First-principles data

formula & symmetry & case & theory & remark & result \\
\hline
Rb$_2$PdAuF$_6$ & No. 225 & - & DFT-PBEsol & doubtful: a missing or small moment may come from starting with too little spin, or none & D(E) averaged from about 0.2 eV below to about 0.2 eV above E$_F$ 0.292 states/eV per atom \\
Al$_4$PAs$_3$ & No. 115 & +2% biaxial strain parallel to (001) & DFT-PBEsol & - & volume per atom 22.7 Å^3/atom \\
Zn$_5$InTe & No. 123 & - & DFT-r2SCAN & - & D(E) averaged from about 0.2 eV below to about 0.2 eV above E$_F$ 0.297 states/eV per atom \\
NaHgInBr$_6$ & No. 149 & - & PET-OMat-S+D3(BJ) (machine-learned potential) & - & formation energy from the elements -1.11 eV per atom \\
Al$_6$P$_5$Sb & No. 156 & - & DFT-PBEsol & - & formation energy from the elements -0.45 eV per atom \\
PdTl2F6 & Fm-3m & -1.5% uniaxial strain along [110] & DFT-PBEsol & without LO-TO splitting & highest Γ-point phonon frequency 586 cm-1 \\
CsNaPdH$_2$ & No. 107 & - & DFT (LDA) & - & theoretical bandgap 0.29 eV \\
MoPt2-type VPt$_2$ & - & -0.75% biaxial strain parallel to (010) & SG4 & - & lowest zone-centre optic mode frequency (negative when imaginary) 112.4 cm-1 \\
TlInZnSiTe$_4$ & No. 23 & - & DFT-PBEsol & without LO-TO splitting & highest Γ-point phonon frequency 331 cm-1 \\
Na$_4$Ni$_3$Pd$_3$ & No. 8 & - & DFT-HSE06 & - & theoretical bandgap 0.00 eV \\
MgAu$_2$F$_8$ & No. 12 & - & DSH & - & theoretical min. direct gap 6.508 eV \\
Ag$_2$Au$_2$TeSe & No. 35 & - & vdW-DF3-opt1 & - & highest zone-center phonon frequency of the computed cell 217.7 cm-1 \\
RhNiHg$_2$ & No. 123 & at the lattice parameters of RhNiZn$_2$ & WC & - & theoretical bandgap 0.00 eV \\
SrGe$_5$Te$_6$ & No. 12 & - & DFT-HSE06 & - & average distance from the Ge site to its 6 nearest neighbors 3.044 Å \\
LaIrGa3 & I4mm & - & DFT-PBEsol & without LO-TO splitting & highest Γ-point phonon frequency 235 cm-1 \\
Rh2Ni3 & I4/mmm & - & DFT-PBEsol & without LO-TO splitting & highest Γ-point phonon frequency 271 cm-1 \\